Computed values

[BEEF-vdW] Zr4PtGa3 (#25), substitutional Au impurity at the Pt site, 1 out of 4: substitution energy = 1.19 eV
[GGA-PBEsol] LaOH (#166), (11-20)-oriented surface, t_film = 10.0 Å: surface energy = 0.88 J/m2
[MS1] MgP2 (#64), substitutional Pb impurity at the P site (3-fold site), 1 out of 48: net spin moment of the cell = 1.001 μB, largest spin moment on one atom = 0.200 μB
[GGA-PBEsol] CsNiI3 (#194), (10-10)-oriented surface, t_film = 6.8 Å (remark: not the ground state): largest spin moment on one atom = 1.239 μB
[PBE0] α-cristobalite SiO2, substitutional Pb impurity at the Si site, 1 out of 8: calculated gap between filled and empty levels = 5.093 eV
[r2SCAN meta-GGA] SrCuGe (#129), substitutional Au impurity at the Cu site, 1 out of 8: substitution energy = -0.33 eV
[PET-OMat-S (machine-learned potential)] Fe3Co2Ni (P4mm): volume = 11.3 Å³/atom
[HSE06 hybrid DFT] KNaC2 (#62), (010)-oriented surface, t_film = 10.9 Å: calculated smallest direct gap = 4.570 eV
[HSE06 hybrid DFT] RuWO5 (Pmma): density of states within about 0.4 eV of the Fermi level = 0.184 states/eV per atom
[r2SCAN0] ScPbIO6 (P312): calculated widest gap near the Fermi level = 4.347 eV, calculated gap between filled and empty levels = 4.347 eV
[r2SCAN meta-GGA] TiTa2W5 (I4/mmm), neutral Ti vacancy, 32-atom cell, from the pure elements: defect formation energy = 4.33 eV
[GGA-PBEsol] Pd3AuSn2Sb6 (#148), neutral interstitial Pd, 24-atom simulation cell: density of states within about 0.4 eV of the Fermi level = 0.416 states/eV per atom